Simulation summary

compound, symmetry, system, method, remark, result
product complex of the gas-phase oxygen transfer Ru(C6H6) + N2O → RuO(C6H6) + N2, -, triplet state, ωB97X-D3(BJ), -, N–O distance (bond broken in the reaction) 3.57 angstrom; bond order (Mayer) of the N–O bond broken on going from reactants to products 0.00; Ru–O separation for the bond created by the reaction 1.77 angstrom; MBO of the Ru–O bond that forms in the reaction 1.50
ZrSi2, Cmcm, "Pt on Si's site, the 4c Si site whose nearest neighbor is Si at 2.60 Å", LAK + defect scattering theory, not checked against measurements; may not be converged with the cell's size, isotropic average of the dilute-limit defect resistivity per at.% 43.1 μΩ cm per at.%
amorphous In-Ga-Zn oxide (In:Ga:Zn = 1:1:4), -, "O atom (bonded to 1 Ga and 2 Zn; to 1 In, 1 Ga and 2 Zn without the defect; 3.12 Å from the defect) at an O vacancy holding one H (charge +1; as H on metal; the missing O was bonded to 4 Zn; nearest metals Zn at 2.1 Å, Zn at 2.3 Å, Zn at 2.4 Å, Zn at 2.6 Å and Zn at 3.3 Å)", DFT (r2SCAN), "not checked against measurements; a learned potential made the glass; includes a lasting rearrangement of the glass; without the cell's charged background, about 0.2 eV higher per unit of positive charge; with the core hole its sign may differ", O 1s XPS binding energy shift (initial-state approximation) referenced to the mean of all O sites in the defect-free film 0.09 eV; defect-induced initial-state shift in the O 1s binding energy of the same atom -0.29 eV
"wurtzite AlN with In on 25% of the cation sites, with the dopants confined to every second basal plane", -, "stress-free, Al36In12N48 cell, single domain", r2SCAN+rVV10, not checked against measurements, "piezoelectric tensor component e33 1.19 C m⁻²; piezoelectric tensor component e31 -0.55 C m⁻²; piezoelectric tensor component e15 -0.39 C m⁻²; e31,f piezoelectric coefficient of a substrate-clamped film -0.90 C m⁻²"
the reaction Ru(Me-amd)2(CO)* → Ru(Me-amd)2* + CO* on Ru/Si-terminated CsCl-type RuSi(110), -, "Me-amd: N,N'-dimethylacetamidinate", RPBE//rev-vdW-DF2, this method puts whole depositions too far uphill, reaction energy with each species adsorbed separately -0.33 eV
Mo(PF2)2(PF3)* fragmentation step giving Mo(PF2)(PF3)* + PF2* on an Mo(110) slab, -, -, harmonic transition-state theory on r2SCAN+rVV10//rev-vdW-DF2, the same calculation in rev-vdW-DF2 missed its lab check on barriers; a ligand is bound by another atom than usual; further bonds break past the saddle, log10 of the forward rate constant in s⁻¹ at 200 °C 5.5; log10 of the forward rate constant in s⁻¹ at 300 °C 6.7; log10 of the forward rate constant in s⁻¹ at 400 °C 7.6
amorphous In-Ga-Zn oxide (In:Ga:Zn = 3:1:1), -, "In atom (bonded to 5 O; 2.68 Å from the defect) at an O vacancy holding two H (charge +2; as one H on metal and a hydroxyl; the missing O was bonded to 2 In and 2 Zn; nearest metals In at 2.0 Å, Zn at 2.2 Å, In at 2.4 Å, Zn at 2.7 Å and Zn at 3.1 Å)", DFT (r2SCAN), "not checked against measurements; a learned potential made the glass; without the cell's charged background, about 0.2 eV higher per unit of positive charge; with the core hole its sign may differ", In 1s XPS binding energy shift (initial-state approximation) referenced to the mean of all In sites in the defect-free film 0.19 eV; defect-induced initial-state shift in the In 1s binding energy of the same atom 0.35 eV
dangling bond of N3≡Si• type near the Si3N4 interface with both polar faces of GaN, -, "5.1 Å into the amorphous Si3N4 from interface 2, the N face, (000-1), of GaN against Si3N4, total charge 0, reaction: Si• + HF → Si-F + H", RPBE, "one path at one site in one model; the start was held apart, and is no minimum; a higher saddle may be missing; more than one step, with one saddle converged; the path dips below its start; not checked against measurements", "E_a,fwd 0.38 eV"
amorphous In-Ga-Zn oxide (In:Ga:Zn = 2:3:1), -, "O atom (bonded to 3 Ga; 3.20 Å from the defect) at an O vacancy holding two H (charge +2; as one H on metal and a hydroxyl; the missing O was bonded to 1 In and 2 Ga; nearest metals Ga at 2.0 Å, In at 2.0 Å, Ga at 2.5 Å, Zn at 3.5 Å and Ga at 3.5 Å)", LAK on r2SCAN geometries, such values missed their lab check; a learned potential made the glass, ¹⁷O C_Q 4.70 MHz
gas-phase reaction B(nPr)Cl2 → BHCl2 + propene, -, -, CCSD(T)//PBE0-D3(BJ), the same calculation in ωB97M-V missed its lab check, enthalpy of activation at 298 K (one step) 162.3 kJ mol⁻¹
"reaction intermediate of HfF4 + BH3 → HfHF3 + BH2F (ligand exchange, gas phase)", -, "singlet, both breaking and forming bonds present", PW6B95-D3(BJ)//ωB97X-D3(BJ), not checked against measurements, ΔH(298 K) relative to separated reactants -74.6 kJ mol⁻¹
unimolecular decomposition of SbCl3(PH3)(g) to SbCl2(PH3)(g) and Cl(g), -, -, B2GP-PLYP-D3(BJ)//ωB97X-D3(BJ), not checked against measurements, BDE at 0 K 3.35 eV
hydrogen-covered 4H-SiC(0001), -, "reaction Al(CH3)3(g) + H* → Al(CH3)2* + CH4(g) (exchange with a surface group; the two bonds swap partners) at a surface Si atom, 0.98 nm² surface cell", ωB97M-V//r2SCAN+rVV10 with a CCSD(T) cluster correction, not checked against measurements, "adsorption energy before reaction, E(adsorbed) − E(separated) -0.44 eV; reaction energy with both reactants and products at infinite separation -0.39 eV; ΔE_rxn from the separated reactants to the adsorbed products, prior to desorption -0.56 eV; desorption energy of the gas-phase product 0.17 eV"
SiO2(101) (α-cristobalite) with a surface hydroxyl density of 4.9 nm⁻² in the form of single silanols, -, "etch step (*O)3SiF + HF(g) → (*O)2SiF2 + *OH (HF breaking the Si-O back bond, with a neighbouring group of the surface as the proton's relay), 1.63 nm² surface cell", transition-state theory on rev-vdW-DF2//r2SCAN+rVV10, r2SCAN+rVV10 missed its lab check on barriers, "base-10 logarithm of the forward rate per unoccupied site in s⁻¹, from the gas at 1 Torr, 25 °C -19.6; base-10 logarithm of the forward rate per unoccupied site in s⁻¹, from the gas at 1 Torr, 250 °C -10.6; base-10 logarithm of the forward rate per unoccupied site in s⁻¹, from the gas at 1 Torr, 600 °C -5.8; log10(k/s⁻¹) from the adsorbed state at 25 °C -19.0; log10(k/s⁻¹) from the adsorbed state at 250 °C -5.9; log10(k/s⁻¹) from the adsorbed state at 600 °C 1.1"
"near-interfacial V_O in an amorphous Al2O3/InGaZnO4 bilayer, both layers amorphous", -, "1.6 Å into the amorphous InGaZnO4 from interface 2, total charge +2, reaction: H in the O vacancy + H on a nearby anion → the vacancy + H2", DFT (r2SCAN), "one path at one site in one model; an end point may not be fully relaxed; the reactants have a lower arrangement; the products have a lower arrangement; only H's modes are counted, with one too many at the saddle; not checked against measurements", "zero-point energy contribution to the forward reaction barrier for hydrogen (¹H) -0.128 eV; zero-point correction to the forward migration or reaction barrier for ²H -0.091 eV; ΔE_ZPE,rev (H) -0.040 eV; ΔZPE of the reverse barrier with deuterium -0.028 eV; ΔZPE of reaction for H -0.088 eV; ΔE_ZPE (reaction, D) -0.062 eV"
the reaction SiF2I2* → SiFI2* + F* on Si-terminated tetragonal MoSi2(112), -, -, optB88-vdW//rev-vdW-DF2, the same calculation in rev-vdW-DF2 missed its lab check, "reaction barrier measured from the adsorbed reactant 0.81 eV; E_a,app (from the gas-phase reactant) 0.15 eV"
a-In2O3, -, "O atom (bonded to 4 In at 2.12 to 2.40 Å), quenched, defect-free, sample ID 4", DFT (r2SCAN), such values missed their lab check; a learned potential made the glass, ¹⁷O C_Q 3.49 MHz; asymmetry η_Q of the quadrupole coupling tensor 0.74
gaseous PFBr2⁺, -, "doublet, cation of: dibromofluorophosphine", ωB97X-D3(BJ), -, ZPE correction 0.162 eV
dissociative electron attachment to gas-phase BOI yielding I⁻ and BO, -, -, ωB97M-V//ωB97X-D3(BJ), not checked against measurements, thermodynamic threshold energy at 0 K 0.71 eV
monoclinic hafnium dioxide, -, "Ti_Hf, ground-state configuration in each charge state", hybrid DFT (HSE06), not checked against measurements, "(0/-1) level relative to the valence band maximum 3.72 eV; dε(0/-1)/dP, referenced to the VBM 23 meV/GPa; pressure coefficient of the (0/-1) transition level relative to the conduction band, as depth below the CBM -22 meV/GPa"
amorphous In-Ga-Zn oxide (In:Ga:Zn = 2:1:3), -, "Ga atom (neighbours O at 1.85, 1.86 and 1.91 Å; nearest metal Zn at 3.07 Å; 1.67 Å from the defect) with the most spin in its sphere at an O vacancy (charge +1; the missing O was bonded to 1 Ga and 2 Zn; nearest metals Ga at 1.7 Å, Zn at 2.0 Å, Zn at 2.1 Å, Zn at 3.0 Å and Ga at 3.5 Å)", LAK on r2SCAN geometries, not checked against measurements; a learned potential made the glass; the isotropic part lacks core polarization; this form is never the stable one in HSE06, ⁶⁹Ga isotropic HFC constant 2086 MHz; principal ⁶⁹Ga hyperfine coupling constant of smallest magnitude 2013 MHz; ⁶⁹Ga hyperfine tensor eigenvalue of second-largest magnitude 2014 MHz; principal value of A(⁶⁹Ga) with the largest magnitude 2229 MHz
W (wolfram), #229, "random distribution of interstitial hydrogen, defect-to-lattice-site ratio 12.0:100, frozen ions, orientationally averaged", r2SCAN + Kubo-Greenwood on PBEsol geometries, not checked against measurements, residual resistivity ρ_0 8.5 μΩ·cm; residual electrical resistivity normalized by defect concentration 0.71 μΩ cm per % of sites
InGaZnO4 (indium gallium zinc oxide), #10, "(O_i–Ga_Zn) defect complex, cation-ordered phase, lowest-total-energy configuration at each defect charge", DFT (r2SCAN), the pair may not be bound; not checked against measurements, "lowest principal value of the defect elastic dipole, q = +1, Fermi energy at the valence-band maximum (expansion positive) 9.9 eV; middle eigenvalue of the elastic dipole tensor, charge state +1, E_F at the valence band maximum (positive for lattice expansion) 11.5 eV; largest eigenvalue of the defect force-dipole tensor at charge +1, with the Fermi level at the valence band edge (positive when the defect expands the lattice) 18.7 eV"
gaseous SnMe2I2, -, name: diiododimethyltin, r2SCAN-D4//ωB97X-D3(BJ), not checked against measurements, vertical ionization potential 8.77 eV; adiabatic ionization energy (rearranged cation) 8.52 eV; adiabatic electron affinity E_ea 1.68 eV
amorphous In-Ga-Zn oxide (In:Ga:Zn = 1:2:1), -, "Ga atom (with a share of the trapped electrons; neighbours O at 1.84, 1.86 and 1.89 Å; nearest metal In at 2.67 Å; 4.7 Å from the defect) at interstitial H (charge -1; as a hydroxyl; nearest metals Ga at 2.4 Å, In at 2.5 Å, Ga at 3.0 Å, In at 3.3 Å and Ga at 3.3 Å)", DFT (r2SCAN), "not checked against measurements; a learned potential made the glass; metals trap two of the electrons, and in HSE06 such forms are almost never as stable as charge +1; includes a lasting rearrangement of the glass; without the cell's charged background, about 0.2 eV higher per unit of positive charge; with the core hole its sign may differ", Ga 1s XPS binding energy shift (initial-state approximation) referenced to the mean of all Ga sites in the defect-free film 0.27 eV; defect-induced initial-state shift in the Ga 1s binding energy of the same atom 0.33 eV
N dangling bond (backed by two Si) with added H near the interface of SiO2 on Si3N4, -, "d_int = 3.7 Å (in a-Si3N4, from interface #2)", HISS, one site in one model; the defect moves or rebonds away from this site; a lower structure may be missing; not checked against measurements, "H binding energy with E_F at the valence band edge of a-Si3N4 (free-atom reference, positive = bound) 3.17 eV"
the reaction SiH4* → SiH3* + H* on Rh(111) precovered with 7.0 Cl per nm², -, 1.01 nm² cell, harmonic transition-state theory on r2SCAN+rVV10//rev-vdW-DF2, the same calculation in rev-vdW-DF2 missed its lab check on clean surfaces' barriers; the slab's lower magnetic state isn't used, "log10 γ (reaction probability per gas-phase collision with the surface, no blocking by the layer, 300 °C) 0.0"
GaN (gallium(III) nitride), -, "(H_i–Sc_Ga) defect complex, charge +1, Cs symmetry, local vibrational mode: the 2nd highest of 5, a bend or wag of H across its bond to N", RPBE at r2SCAN's lattice, -, mode frequency (harmonic) 980 cm-1
clean (110) surface of RuAl, -, "O atom (bonded to C, and to Ru of the surface; one of 2 alike) of intact adsorbed Co(CO)3(NO), adsorbed at a surface density of 1.00 × 10¹⁴ per cm²", RPBE ΔSCF on r2SCAN+rVV10 geometries, "not checked against measurements; at best metastable, as a reacted form is lower", ΔBE(O 1s) vs. O bonded to C in Co(CO)3(NO)(g) (adsorbate-free surface work function Φ added) -4.39 eV
single Bi atom on unsupported 1H-phase WS2 monolayer with a pore left by removing one W and its full shell of six S, -, "adsorption configuration, supercell of 74 atoms excluding the adatom", HSE06+rVV10 on r2SCAN+rVV10 geometries, -, HOMO energy referenced to vacuum at the atom-bearing face -5.80 eV; LUMO energy relative to the vacuum level on the atom's side -5.34 eV
MgO (magnesia), -, "Hf_Mg, ground-state configuration in each charge state", hybrid DFT (HSE06), the supercell may bias an open shell's anisotropy; a charge isn't stable at this strain; not checked against measurements, "ε(+1/0) − E_VBM at +2% (001) biaxial strain, lowest-energy orientation 6.340 eV"
Ge(111) surface covered with adsorbed chlorine, -, "reaction SiH4(g) + Cl* → SiH3* + HCl(g) (exchange with a surface group; the two bonds swap partners) at a surface Ge atom, 1.25 nm² surface cell", RPBE//r2SCAN+rVV10, not checked against measurements, "adsorption energy before reaction, E(adsorbed) − E(separated) 0.07 eV; reaction energy with both reactants and products at infinite separation 0.29 eV; ΔE_rxn from the separated reactants to the adsorbed products, prior to desorption 0.32 eV; desorption energy of the gas-phase product -0.03 eV"